Calculated properties

c-BN, N self-interstitial, charge +1, spin 1, about D2d symmetry, nucleus: B with 4 N at 1.54 to 1.57 Å, 3.6 Å from the atom with the most spin, mean of 8 alike by DD-PBE0 on HSE06 geometries → isotropic ¹¹B hyperfine coupling constant 2.84 MHz, axial part b of the boron-11 hyperfine tensor (where A∥ = a + 2b) 0.74 MHz, ¹¹B nuclear quadrupole coupling eQV_zz/h -0.21 MHz, spin density integrated over the atom's Voronoi cell 0.008 electrons